{"compound": "Sr2Ca4Te3Se3", "space_group": "C2/m, No. 12", "method": "WC", "harmonic mean of the directional hole effective masses [m_0]": 0.364}
{"compound": "SnPbSi2O8", "space_group": "Cmm2, No. 35", "method": "DFT (PBEsol)", "harmonic mean of the directional hole effective masses [m_0]": 1.605, "shear modulus (VRH average) [GPa]": 108.0, "Young's modulus E in the Hill approximation [GPa]": 276.5, "Poisson's ratio νH in the Hill approximation": 0.280, "polycrystalline longitudinal sound velocity [km/s]": 7.177, "shear sound speed (polycrystalline) [km/s]": 3.969}
{"compound": "ordered Cs2S0.5Te0.5", "space_group": "R-3m, No. 166", "method": "DFT (PBEsol)", "remark": "doubtful", "harmonic mean of the directional hole effective masses [m_0]": 2.038}
{"compound": "ordered Cs0.4Li0.6H", "space_group": "C2/m, No. 12", "method": "mTASK", "harmonic mean of the directional hole effective masses [m_0]": 1.343}
{"compound": "ordered Ba0.5Ca0.5F2", "space_group": "Cmcm, No. 63", "method": "DFT (PBEsol)", "remark": "doubtful", "harmonic mean of the directional hole effective masses [m_0]": 4.277}
{"compound": "ZrSn2S4Se2", "space_group": "Cm", "method": "r2SCAN+D3(BJ)", "harmonic mean of the directional hole effective masses [m_0]": 0.451}
{"compound": "HgGa4As4S", "space_group": "R3m, No. 160", "method": "HLE17", "harmonic mean of the directional hole effective masses [m_0]": 0.090}
{"compound": "CdZn2SeTe2", "space_group": "P2", "method": "LAK", "remark": "doubtful", "harmonic mean of the directional hole effective masses [m_0]": 0.353}
{"compound": "HfSn2S6", "space_group": "R-3, No. 148", "method": "rVV10", "harmonic mean of the directional hole effective masses [m_0]": 0.470, "shear modulus (VRH average) [GPa]": 18.99, "Young's modulus E in the Hill approximation [GPa]": 48.31, "elastic modulus C11 [GPa]": 108.0, "elastic modulus C12 [GPa]": 35.07}
{"compound": "AgAuCuPSe4", "space_group": "I-4, No. 82", "method": "HSE06 hybrid DFT", "remark": "doubtful", "harmonic mean of the directional hole effective masses [m_0]": 0.249}
{"compound": "CsTiO6Cl", "space_group": "P312, No. 149", "method": "r2SCAN+D3(BJ)", "remark": "doubtful", "harmonic mean of the directional hole effective masses [m_0]": 3.072}
{"compound": "ScVO4", "space_group": "Cmcm", "method": "DFT-LDA", "harmonic mean of the directional hole effective masses [m_0]": 1.904}